First-principles data

compound, symmetry, system, theory, result, experimental value
La3Ga5SiO14, P3, -, r²SCANh, static dielectric constant 24, "La3Ga5SiO14 (langasite type, P321): static permittivity 18 (single crystal, along a, 298 K)"
La10MgTi7O30, P3, -, hybrid DFT (HSE06), volume 12 Å³ per atom, -
NaBiTe2, Fd-3m, -, r²SCAN+rVV10, volume 32 Å³ per atom, -
A15 V3As, Pm-3n, (210) surface, DFT (r2SCAN), surface energy 2.5 J/m², -
Zr2Te3, C2/m, -, DFT (r2SCAN), shear modulus 33 GPa; Young's modulus 81 GPa, -
La4Ti5Si4O22, C2/m, -, hybrid DFT (HSE06), formation energy -3.3 eV per atom, -
Hf2InC MAX phase, -, -, DFT (r2SCAN), shear modulus 102 GPa; Young's modulus 245 GPa, -
Zr3Cu4Si4, Immm, -, DFT (r2SCAN), "share of the positive part of the expansion at 300 K that modes with a negative Grüneisen parameter cancel, by r2SCAN 0.00 %; mean linear thermal expansion at 300 K in the full quasi-harmonic approximation by r2SCAN 10.6 10⁻⁶/K; mismatch between 21 × 10⁻⁶/K and the mean linear thermal expansion at 300 K by r2SCAN 10.9 10⁻⁶/K", -
Zr3Co4Ge2Si2, Immm, -, DFT (r2SCAN), volume 15 Å³ per atom, -
CaAl2Si2-type BaCd2As2 (10-11) surface, -, -, DFT (r2SCAN), ionization energy 3.8 eV, -
CuNiS2, Cmc21, -, DFT (r2SCAN), bulk modulus 88 GPa, -
Li3TiIn4, P4/mmm, -, linear response in r²SCAN, electron-phonon coupling λ 0.53, -
Sc4GeTe4, C2/m, -, DFT (r2SCAN), free path beyond which half of the heat is carried at 300 K by the Boltzmann equation in r2SCAN 58.7 nm; share of the heat-carrying phonons' scattering that is by four-phonon collisions at 300 K by the Boltzmann equation in r2SCAN 4.7 %, -
CdAl4As4Se, Cm, -, hybrid DFT (HSE06), calculated least direct gap 2.50 eV, -
La4GeTe3, I4/mmm, -, "the Boltzmann equation for a metal (r²SCAN, scaled by Ziman's formula, with PBEsol's spin-orbit correction)", "phonon-limited resistivity at 77 K by Ziman's formula in r2SCAN, with any correction for spin-orbit coupling 5.81 μΩ cm", -
Zr10Sn3Sb3, P-62m, -, DFT (r2SCAN), magnetic moment 0.0 μB per atom, -